Simulation summary

| crystal | method | remark | result |
|---|---|---|---|
| a single Mo adatom on two layers of pseudomorphic Ag on Pt(111) | RPBE | not checked against measurements; the added element's arrangement is assumed | adatom migration barrier for hopping in the most favorable direction 0.008 eV |
| single Co adatom on Al(111) with 0.25 ML Mn substituted into the top layer | r²SCAN+rVV10 | not checked against measurements; the adatom is metastable, as it's lower once it enters or rearranges the surface; the adatom is partly embedded, or the surface buckles under it; functionals disagree on its spin; the added element's arrangement is assumed | adatom migration barrier for hopping in the most favorable direction 0.502 eV; exchange diffusion barrier with a surface atom 0.186 eV |
| single W adatom on Cu(100) with 0.25 ML Au substituted into the top layer | r²SCAN+rVV10 | not checked against measurements; a lower route may have been missed; a lower site may have been missed; the adatom is metastable, as it's lower once it enters or rearranges the surface; it may sink or react before it hops; the adatom is partly embedded, or the surface buckles under it; functionals disagree on its spin; the added element's arrangement is assumed | adatom migration barrier for hopping in the most favorable direction 0.501 eV; exchange diffusion barrier with a surface atom 0.231 eV |